{"formula": "perovskite cell of 8 SrZrO3 units with 2 of its zirconium atoms replaced by tin", "case": "single quasirandom configuration, fully relaxed at zero pressure", "xc": "r²SCAN+rVV10", "remark": "not checked against measurements", "energy with respect to 0.75 SrZrO3 + 0.25 SrSnO3 in their perovskite phases [meV per formula unit]": -24.9}
{"formula": "amorphous In-Ga-Zn oxide (In:Ga:Zn = 2:1:3)", "case": "O atom (bonded to 1 Ga and 3 Zn; 2.59 Å from the defect) at an O vacancy holding one H (charge -1; as H on metal; the missing O was bonded to 1 In and 2 Zn; nearest metals Zn at 1.2 Å, In at 1.8 Å, Zn at 2.0 Å, Zn at 3.2 Å and Zn at 3.3 Å)", "xc": "LAK on r²SCAN geometries", "remark": "such values missed their lab check; a learned potential made the glass; it may ionize in a larger cell; metals trap two of the electrons, and in HSE06 such forms are almost never as stable as charge +1", "nuclear quadrupole coupling constant C_Q of ¹⁷O [MHz]": -2.24}
{"formula": "unmodified RuAl (110) surface", "case": "ordered monolayer of the phosphonic acid C6H6F9O3P (R-PO(OH)2 → RPO3H* + ½ H2, R = 1H,1H,2H,2H-perfluorohexyl), grafting density 2.66 molecules/nm², 1 per simulation cell", "xc": "BEEF-vdW on rev-vdW-DF2 geometries", "remark": "not checked against measurements; r2SCAN+rVV10's magnetism here may be an artefact", "SAM formation energy per molecule vs the unfunctionalized surface and gas-phase precursor (negative if exothermic) [eV]": -2.00, "work function of the unfunctionalized surface [eV]": 4.91}
{"formula": "amorphous oxide of Ga and Zn in the atomic ratio 1:2", "case": "Zn atom (bonded to 4 O; 3.16 Å from the defect) at interstitial H (charge -1; as H on metal; nearest metals Ga at 1.6 Å, Ga at 2.4 Å, Zn at 3.0 Å, Zn at 3.2 Å and Zn at 3.3 Å)", "xc": "DFT (r2SCAN)", "remark": "not checked against measurements; a learned potential made the glass; usually not the lowest form at this charge; includes a lasting rearrangement of the glass; without the cell's charged background, about 0.2 eV higher per unit of positive charge; with the core hole its sign may differ", "initial-state Zn 1s core-level binding energy shift relative to the Zn average in the defect-free film [eV]": -0.50, "Zn 1s binding energy shift without final-state effects, relative to the same atom in the absence of the defect [eV]": 0.01}
{"formula": "hexagonal Ru", "sg": "P63/mmc", "case": "cobalt as a solute on the (0001) face, unreconstructed stepped (01-19) surface, terraces averaging 10.5 Å in width between alternating A- and B-type steps, Co adatom bound to the A-type step (close-packed, square microfacet), 1 Co per 8.1 Å of step length", "xc": "DFT-PBEsol", "μ(Co) [μB]": 1.5}
{"formula": "amorphous In-Ga oxide (In:Ga = 1:2)", "case": "O atom (bonded to 1 In and 2 Ga; 2.96 Å from the defect) at an O vacancy holding one H (charge +1; as H on metal; the missing O was bonded to 1 In and 3 Ga; nearest metals Ga at 1.9 Å, Ga at 1.9 Å, Ga at 2.2 Å, In at 2.3 Å and Ga at 3.4 Å)", "xc": "HSE06 on r²SCAN geometries", "remark": "such values missed their lab check; a learned potential made the glass; the sign means little, as η is near 1", "nuclear quadrupole coupling constant C_Q of ¹⁷O [MHz]": 4.73}
{"formula": "amorphous indium gallium zinc oxide with an atomic ratio of In:Ga:Zn = 5:1:3", "case": "Zn atom (bonded to 4 O; 2.65 Å from the defect) at interstitial H (charge -1; as a hydroxyl; nearest metals Zn at 2.6 Å, In at 2.6 Å, Ga at 2.6 Å, Zn at 2.6 Å and Ga at 2.7 Å)", "xc": "DFT (r2SCAN)", "remark": "such values missed their lab check; a learned potential made the glass; it may ionize in a larger cell; metals trap two of the electrons, and in HSE06 such forms are almost never as stable as charge +1; includes a lasting rearrangement of the glass", "QCC C_Q for Zn-67 [MHz]": 24.2, "quadrupole asymmetry parameter η": 0.26}
{"formula": "Ir atom inserted into amorphous Si4O5N2", "case": "EF at midgap", "xc": "DFT (r2SCAN)", "remark": "not checked against measurements; a learned potential made the glass", "charge state with the lowest formation energy [e]": 0.00}
{"formula": "bilayer of GaSe-type Ga2SSe (S-Ga-Ga-Se from the bottom) in AbbA CaaC stacking", "case": "registry given bottom first, anions in caps", "xc": "HSE06 on r²SCAN+rVV10 geometries", "remark": "not checked against measurements", "calculated VBM–CBM gap [eV]": 2.61}
{"formula": "near-interface O vacancy with incorporated F in the Si4O5N2/Si(001) stack", "case": "0.6 Å on the silicon side of interface no. 2", "xc": "HISS", "remark": "one site in one model; the same calculation in HSE06 missed its lab check", "thermodynamic transition level ε(+1/0) relative to the Si valence band maximum [eV]": 0.65, "thermodynamic transition level ε(0/-1) relative to the Si valence band maximum [eV]": 1.25}
{"formula": "Si0.5Ge0.5(100)-(2×1) with its dimer atoms each bearing one Cl", "case": "etch step Cl(g) → Cl (on its neighbour Si), with none of the surface's bonds parted (the first reaction of Cl• near the Si-Si back bond of (*Ge)(*GeCl)(*Si)SiCl), 1.22 nm² surface cell", "xc": "r²SCAN+rVV10", "remark": "its electronic state is in doubt; one random arrangement of the alloy; without the halogen atom's spin-orbit coupling", "ZPE correction to the reaction energy (separated reactants → product) [eV]": 0.01}
{"formula": "second intermediate in Si–O bond cleavage of Si(OH)F2-OSiH3 (SiO2 cluster model) by H3PO4 in water", "case": "1 further explicit water, etchant at 1 mol/L, associative path; at this point: adduct", "xc": "B3LYP-D4/C-PCM", "Si(central)–O(leaving) bond length [angstrom]": 1.902}
{"formula": "gaseous SnMeI3", "case": "name: triiodo(methyl)tin", "xc": "binary-encounter-Bethe (BEB) theory on G0W0 levels//ωB97X-D3(BJ)", "remark": "this method missed its lab check", "maximum total EI cross section [Å²]": 23.7}
{"formula": "amorphous-phase Ga2O3", "case": "Ga atom (neighbours O at 1.82, 1.85 and 1.87 Å; H at 1.54 Å; nearest metal Ga at 3.08 Å; 1.54 Å from the defect) at an O vacancy holding one H (charge +1; as H on metal; the missing O was bonded to 3 Ga; nearest metals Ga at 1.8 Å, Ga at 2.1 Å, Ga at 2.4 Å, Ga at 3.2 Å and Ga at 3.5 Å)", "xc": "r²SCAN ΔSCF", "remark": "not checked against measurements; a learned potential made the glass; without the cell's charged background, about 0.2 eV higher per unit of positive charge", "Ga 2p binding energy relative to the average for gallium in the defect-free film [eV]": 0.02}
{"formula": "hexagonal Os", "sg": "P63/mmc", "case": "substitutional Pd dopant", "xc": "DFT (r2SCAN)", "q_Bader(Pd) [e]": -0.18, "μ(Pd) [μB]": 0, "V_rel [Å³]": 0.6, "d_min(Pd-Os) [angstrom]": 2.70}
{"formula": "rutile O2Sn", "sg": "P42/mnm", "case": "substitutional Al impurity at the Sn site next to a substitutional Ga impurity at the Sn site, charge -1, spin 1/2, about Cs symmetry, nucleus: Sn with 6 O at 2.05 to 2.09 Å, 4.79 Å from the atom with the most spin, mean of 2 alike", "xc": "r²SCAN on HSE06 geometries", "remark": "the isotropic part lacks core polarization", "¹¹⁹Sn isotropic hyperfine parameter [MHz]": 17.1, "axial component b of the tin-119 hyperfine tensor (A∥ = A_iso + 2b) [MHz]": -0.70}
{"formula": "the reaction Mo((CH3)3CN)2(N(CH3)2)2(g) + 12 O2(g) → Mo(s) + 12 CO2(g) + 15 H2(g) + 2 N2(g)", "xc": "ωB97M-V with measured sublimation enthalpies", "remark": "this method missed its lab check", "298 K reaction enthalpy [eV]": -46.83}
{"formula": "outward hopping of N at the Al termination of Al3Ti(110)", "case": "nitrogen at 1.4 atoms/nm², resurfacing from the most favorable site at most 2.15 Å deep to the most favorable surface site", "xc": "rev-vdW-DF2 + harmonic transition-state theory", "remark": "not checked against measurements", "log₁₀(k/s⁻¹) at 200 °C": 2.4, "log₁₀(k/s⁻¹) at 300 °C": 4.2, "log₁₀(k/s⁻¹) at 400 °C": 5.5}
{"formula": "NiSi(010) (clean surface, Pnma indexing, b = shortest axis)", "case": "Ru atom (bonded to H and 6 C, and to 2 Si and Ni of the surface) of intact adsorbed Ru(EtCp)2, adsorbate coverage of 0.44 per nm²", "xc": "PBEsol ΔSCF on r²SCAN+rVV10 geometries", "remark": "its lab check passed, but had no case like this; the thin slab distorts; the surface is metastable, as it has a lower form; partly dissociated, with a bond stretched by over 18%; its calibration, in a metal, may not carry over; less sure for a transition metal in a compound", "EB(Ru 3d5/2) (EF = 0, calibrated to one experimental line) [eV]": 279.96}
{"formula": "gaseous AsH2(tBu)", "case": "name: (tert-butyl)arsine", "xc": "G0W0@ωB97X-D3(BJ)//ωB97X-D3(BJ)", "binding energy of occupied level 1, counted from the highest, with levels of like energy grouped [eV]": 9.2, "binding energy of occupied level 2, counted from the highest, with levels of like energy grouped [eV]": 10.8, "binding energy of occupied level 3, counted from the highest, with levels of like energy grouped [eV]": 12.0, "binding energy of occupied level 4, counted from the highest, with levels of like energy grouped [eV]": 12.5, "binding energy of occupied level 5, counted from the highest, with levels of like energy grouped [eV]": 13.3, "binding energy of occupied level 6, counted from the highest, with levels of like energy grouped [eV]": 14.0}
{"formula": "ZrO2:Ce (Pca2₁, Ce on 12.5% of cation sites)", "case": "(111) layer under equibiaxial strain of +2%, one Zr28Ce4O64 special quasi-random cell, domain-wall-free switching with interchange of spacer and polar sublayers", "xc": "DFT (r2SCAN)", "remark": "the same calculation in r2SCAN+rVV10 missed its lab check; real films switch at far lower fields", "Ec (intrinsic, max. path slope, forward) [MV/cm]": 4.3, "backward-switching intrinsic Ec, from the steepest gradient of the energy–polarization path [MV/cm]": 3.7}
{"formula": "amorphous indium gallium zinc oxide with an atomic ratio of In:Ga:Zn = 1:4:1", "case": "O atom (neighbours Ga at 1.81 Å (which has 4 O), Zn at 1.99 Å (4 O), In at 2.26 Å (5 O); 2.53 Å from the defect) at an O vacancy holding two H (charge 0; as two H on metals; the missing O was bonded to 1 In, 1 Ga and 1 Zn; nearest metals Zn at 2.1 Å, Ga at 2.2 Å, In at 2.6 Å, Ga at 2.8 Å and Zn at 3.1 Å)", "xc": "LAK on r²SCAN geometries", "remark": "such values missed their lab check; a learned potential made the glass", "nuclear quadrupole coupling constant C_Q of ¹⁷O [MHz]": 3.53, "quadrupole asymmetry parameter η": 0.53}
{"formula": "Gd-doped antipolar orthorhombic Pbca ZrO2 with 12.5% Gd on the cation sites and 3.12% charge-compensating O vacancies on the O sites", "case": "polar-phase (001) in-plane lattice, ε∥ = -2%, this phase in its lowest-energy epitaxial orientation, single quasirandom Zr28Gd4O62 supercell", "xc": "DFT (r2SCAN)", "remark": "not checked against measurements", "shortest lattice parameter of the pseudocubic cell [angstrom]": 5.019, "pseudocubic lattice parameter bpc, with apc ≤ bpc ≤ cpc [angstrom]": 5.203, "longest pseudocubic lattice constant [angstrom]": 5.321}
{"formula": "Co atom inserted into amorphous LaAlO3", "case": "charge: +2, configurational average over supercells", "xc": "DFT (r2SCAN)", "remark": "a learned potential made the glass", "Bader charge on the cobalt (Co) atom before migration [e]": 1.29, "total magnetization at the starting point of the migration path [μB]": 3, "nearest-neighbour distance of Co in the initial state of migration [angstrom]": 1.96, "initial-state strain energy of the glass matrix for migration [eV]": 3.66}
{"formula": "Si3Ge (P-4m2) with Be on 6.25% of the Ge sites (7.5×10²⁰ cm⁻³)", "case": "ordered alloy, periodic array of neutral dopants, at the undoped r2SCAN lattice, no spin-orbit coupling", "xc": "LAK on r²SCAN geometries", "remark": "not checked against measurements", "EV − EF (undoped host with the same number of holes in jellium) [eV]": 0.419}
{"formula": "aqueous oxidation of the Ge-Ge bond of Ge(OGeH3)2(GeH3)-GeH3 (a cluster model of germanium under its native oxide) by H2O2", "case": "explicit solvation by 3 extra waters, 1 molar etchant, oxidation in more than one elementary step", "xc": "PBE0-D3(BJ)/SMD//B3LYP-D4", "remark": "this method missed its lab check", "Gibbs free energy of association of the separated reactants into the reactant complex at 25 °C [kJ/mol]": 15.1, "Gibbs energy of the addition intermediate at 25 °C measured from the isolated reactants [kJ/mol]": 82.0, "Gibbs free energy change from the free reactants to the second transition state (Ge–O bond forms as the Ge–Ge and O–O bonds break) at 25 °C [kJ/mol]": 119.9, "relative free energy of the product complex (PC) at 25 °C, with the sum of the isolated reactants set to zero [kJ/mol]": -352.7}
{"formula": "diamond cubic Si", "case": "substitutional Pt dopant next to a substitutional S dopant, μ_tot(q = -1) = 1 μB, μ_tot(q = -2) = 0 μB, q = -1 in a metastable atomic configuration", "xc": "DFT (r2SCAN)", "remark": "it has rearranged away from the named sites; one charge is never the lowest (negative U)", "ΔQ (-1/-2) [amu^½ Å]": 2.46, "maximum displacement of any atom between the q = -1 and q = -2 geometries [angstrom]": 0.13}
{"formula": "an extra Co atom in amorphous silicon oxycarbide with 9% C and no H", "case": "charge +2, mean over cells' lowest sites", "xc": "DFT (r2SCAN)", "remark": "the glass is a bond-switching model", "net atomic charge of Co from Bader analysis [e]": 1.42, "total magnetisation [μB]": 3}
{"formula": "a 4-atom Re cluster on bare cubic TaN(100), distorted", "xc": "DFT-PBEsol", "remark": "a soft, vacancy-free slab, unlike the real crystal; the same calculation in r2SCAN+rVV10 missed its lab check; reactions weren't searched for, so a lower one may exist", "energy of the configuration with broken surface bonds relative to the lowest-energy intact one [eV]": -1.33}
{"formula": "SrZrO3 perovskite with 1 W on Zr sites and 1 strontium vacancy per 8 f.u.", "case": "stress-free P1 cell, most stable ordering found, pseudocubic frame with a ≤ b ≤ c", "xc": "r²SCAN+rVV10", "remark": "this method missed its lab check; the cell is polar, so this may be a frozen ferroelectric's response", "soft-mode frequency ωs in the a direction [cm^-1]": 78, "soft-mode frequency along the b axis [cm^-1]": 94, "soft-mode frequency (E ∥ c) [cm^-1]": 154, "fraction of the a-axis ionic permittivity due to the soft mode": 0.15, "soft-mode fraction of the ionic dielectric constant along b": 0.09, "fractional soft-mode contribution to ε_ion along c": 0.10}
{"formula": "amorphous oxide of In and Zn in the atomic ratio 2:1", "case": "O atom (bonded to 3 In; to 3 In and 1 Zn without the defect; 2.39 Å from the defect) at interstitial H (charge -1; as H on metal; nearest metals In at 1.7 Å, Zn at 1.8 Å, In at 2.1 Å, In at 3.3 Å and In at 3.4 Å)", "xc": "DFT (r2SCAN)", "remark": "such values missed their lab check; a learned potential made the glass; usually not the lowest form at this charge", "nuclear quadrupole coupling constant C_Q of ¹⁷O [MHz]": 5.47, "quadrupole asymmetry parameter η": 0.32}
{"formula": "near-interface H interstitial in HfSiO4/Si(001)", "case": "0.1 Å into the Si from interface 2, the lower (001) face of Si against HfSiO4, bonded to 1 O at charge +1, bonded to 1 Si at charge -1", "xc": "TASK", "remark": "one site in one model; a metastable level in HSE06; its rebonding leaves an atom further out short of a bond; the same calculation in HSE06 missed its lab check", "thermodynamic transition level ε(+1/0) relative to the Si valence band maximum [eV]": 0.58, "thermodynamic transition level ε(0/-1) relative to the Si valence band maximum [eV]": 0.30}